{"formula": "Ti4GeC3", "sg": "P63/mmc", "xc": "DFT (r2SCAN)", "mean Ti on-site force constant [N/m]": 276, "mean Ge on-site force constant [N/m]": 107, "mean C on-site force constant [N/m]": 257}